crystal	space group	system	method	remark	result
zinc-blende InP	F-43m	Ar migration by the interstitial mechanism, path: the lowest for long-range travel, charge 0	PBEsol	a rival form or path lies close; the same calculation in r2SCAN missed its lab check	ΔV_m (> 0 if the migration barrier rises under compression) 5.3 Å³; dE_m/dε for in-plane biaxial strain, (001) plane (ε > 0 in tension, min. over orientations) -39 meV/%; highest slope of migration energy vs. tensile biaxial strain in the (001) plane among hop orientations -10 meV/%; (∂E_m/∂ε)_min over orientations, uniaxial stress along [110], tension positive -51 meV/%; largest (most positive) strain coefficient of the migration energy among orientations, under uniaxial tension along [110] 23 meV/%
Ag	Fm-3m	Cr migration by the vacancy mechanism, path: the lowest for long-range travel, on Ag's site, paired with a vacancy of Ag	r2SCAN	a rival form or path lies close; the same calculation in PBEsol missed its lab check	ΔV_m (> 0 if the migration barrier rises under compression) 3.0 Å³; dE_m/dε for in-plane biaxial strain, (111) plane (ε > 0 in tension, min. over orientations) -30 meV/%; highest slope of migration energy vs. tensile biaxial strain in the (111) plane among hop orientations -12 meV/%; (∂E_m/∂ε)_min over orientations, uniaxial stress along [100], tension positive -51 meV/%; largest (most positive) strain coefficient of the migration energy among orientations, under uniaxial tension along [100] 21 meV/%
bixbyite scandia	-	diffusion of interstitial carbon, path: the lowest for long-range travel, charge -2	r2SCAN	a rival form or path lies close; not checked against measurements	ΔV_m (> 0 if the migration barrier rises under compression) -1.8 Å³; dE_m/dε for in-plane biaxial strain, (001) plane (ε > 0 in tension, min. over orientations) 8 meV/%; highest slope of migration energy vs. tensile biaxial strain in the (001) plane among hop orientations 37 meV/%; (∂E_m/∂ε)_min over orientations, uniaxial stress along [110], tension positive -126 meV/%; largest (most positive) strain coefficient of the migration energy among orientations, under uniaxial tension along [110] 144 meV/%
Nb	Im-3m	Ta migration by the vacancy mechanism, path: the lowest for long-range travel, on Nb's site, paired with a vacancy of Nb	r2SCAN	an unconfirmed saddle; the same calculation in PBEsol missed its lab check	ΔV_m (> 0 if the migration barrier rises under compression) -0.5 Å³; dE_m/dε for in-plane biaxial strain, (110) plane (ε > 0 in tension, min. over orientations) -85 meV/%; highest slope of migration energy vs. tensile biaxial strain in the (110) plane among hop orientations 91 meV/%; dE_m/dε (uniaxial stress ∥ [100], tensile ε > 0) 2 meV/%
fcc nickel	-	diffusion of nickel-site niobium via nickel vacancies, path: the lowest for long-range travel	PBEsol	the same calculation in RPBE missed its lab check	ΔV_m (> 0 if the migration barrier rises under compression) 1.9 Å³; dE_m/dε for in-plane biaxial strain, (111) plane (ε > 0 in tension, min. over orientations) -51 meV/%; highest slope of migration energy vs. tensile biaxial strain in the (111) plane among hop orientations -25 meV/%; (∂E_m/∂ε)_min over orientations, uniaxial stress along [100], tension positive -94 meV/%; largest (most positive) strain coefficient of the migration energy among orientations, under uniaxial tension along [100] 54 meV/%
theta-aluminum oxide	-	diffusion of interstitial hafnium, path: the lowest for long-range travel along one line, charge +2	r2SCAN	depends on the cell's size; a rival form or path lies close; not checked against measurements	ΔV_m (> 0 if the migration barrier rises under compression) -6.5 Å³; strain derivative of the migration barrier for biaxial strain in the (001) plane (tensile positive) -44 meV/%; dE_m/dε (uniaxial stress ∥ [100], tensile ε > 0) -106 meV/%
theta-tantalum nitride	-	diffusion of nitrogen-site phosphorus via nitrogen vacancies, path: the lowest for long-range travel within one plane	r2SCAN	a rival form or path lies close; a doubtful electronic state; not checked against measurements	ΔV_m (> 0 if the migration barrier rises under compression) 1.6 Å³; strain derivative of the migration barrier for biaxial strain in the (001) plane (tensile positive) -112 meV/%; (∂E_m/∂ε)_min over orientations, uniaxial stress along [100], tension positive -77 meV/%; largest (most positive) strain coefficient of the migration energy among orientations, under uniaxial tension along [100] 34 meV/%
wurtzite beryllium oxide	-	diffusion of interstitial germanium, path: the lowest for long-range travel within one plane, charge 0	PBEsol	a rival form or path lies close; not checked against measurements	ΔV_m (> 0 if the migration barrier rises under compression) 3.5 Å³; strain derivative of the migration barrier for biaxial strain in the (001) plane (tensile positive) -278 meV/%; (∂E_m/∂ε)_min over orientations, uniaxial stress along [100], tension positive -128 meV/%; largest (most positive) strain coefficient of the migration energy among orientations, under uniaxial tension along [100] -91 meV/%